First-principles data

RbAu (Pm-3m) (+0.75% biaxial strain in the (001) plane) was studied in PBE, where its average electronic part of the relative permittivity equals 5.219.
Within PBE, hexagonal Ba2 Br3 Hf2 P3 (P-6m2, #187) is found to have a volume per atom of 28.9 Å³/atom.
Within SevenNet-l3i5 (machine-learned potential), hexagonal B2 Li1 Zn1 (P-6m2, #187) is found to have a volume per atom of 10.3 Å³/atom.
hexagonal Al1 As1 B1 N1 (P-6m2, #187) (on the lattice of GaBNAs) was studied in PBE+D3(BJ), where its average nearest-neighbour interatomic distance equals 1.902 Å and its average nearest-neighbor distance at the 3-coordinate Al site equals 1.902 Å.
Within r2SCAN+rVV10, Sn2Si3C5 (R3m) is found to have a density of states within about 0.2 eV of the Fermi energy of 0.135 states/eV per atom.
cubic trinickel silicide (Pm-3m, #221) (-1% biaxial strain in the (001) plane) was studied in PET-OMat-S (machine-learned potential), where its volume per atom equals 10.6 Å³/atom.
hexagonal cesium carbonate (P6_3/mcm, #193) was studied in HSE06@PBE, where its computed direct band gap equals 5.194 eV.
Within LDA, hexagonal Mo1 Se4 W1 (P-6m2, #187) is found to have a directionally averaged hole effective mass (harmonic mean) of 0.894 m_0.